When Rb2P3N3 (space group Fmmm) is calculated with hybrid DFT (HSE06) (remark: doubtful: it includes the strain energy of another functional's geometry), the excess enthalpy over a mechanical mixture of I4/mcm RbN₃ and I4/mcm RbP₃ is 174.3 meV atom⁻¹.